Task: estimate the PBE result for monoclinic PtPdNi2Si2Ge2 (Pm) (remark: doubtful: it includes the strain energy of another functional's geometry).
Answer: energy of mixing from PtPdNi2Ge4 and PtPdNi2Si4 in the Pm structure 12.15 meV/atom